Computed values

H2MnOCl2(100) surface [Pnma], 8.9 Å film; N12 (remark: doubtful: it includes the strain energy of another functional's geometry); surface energy 0.13 J/m²
Ta2MoWIr6Co6 [Imm2]; DFT-PBEsol; computed band gap 0.00 eV
IrO2 [P42/mnm], C substituting for O, 6.25% C; DFT (r2SCAN); density of states within about 0.4 eV of the Fermi level 0.446 states/eV per atom
CoCu5Al [I4mm]; DFT (LDA); magnetic moment 0.00 μB per atom
BaCaBiBr [R-3m], neutral Ca-on-Bi antisite, 32-atom cell, from the pure elements; r²SCAN+D3(BJ)-ATM; formation energy 5.51 eV
Hf2TaMoSi2 [Pmc2_1]; hybrid DFT (HSE06); density of states within about 0.4 eV of the Fermi level 0.204 states/eV per atom
K2AgVSe4(100) surface [Fddd], 4.4 Å film; DFT (r2SCAN); mean distance to the nearest neighbour 2.629 Å; distance between the film's outermost nuclei 4.584 Å; shortest distance between two atoms 2.291 Å
ordered MnAs0.5Sb0.5(11-20) surface [P-6m2], 7.5 Å film; v2-sregTM; computed band gap 0.00 eV
Cs2ScCl5 [P4/mmm], substitutional Se impurity at the Cl site (6-fold site), 1 in 20; AM05 (remark: doubtful: it includes the strain energy of another functional's geometry); substitution energy 3.03 eV
Sc2Pd [Fd-3m], substitutional Ag impurity at the Pd site, 1 in 8; AM05 (remark: doubtful: it includes the strain energy of another functional's geometry); substitution energy 1.31 eV
Ti3TlC [Pm-3m]; hybrid DFT (HSE06); Poisson's ratio (Hill average) 0.266; longitudinal speed of sound in a polycrystal 6.031 km/s; transverse speed of sound in a polycrystal 3.408 km/s; elastic Debye temperature 457.3 K
Ba3SiCl2(100) surface [Immm], 11.7 Å film; DFT-PBEsol; work function 2.22 eV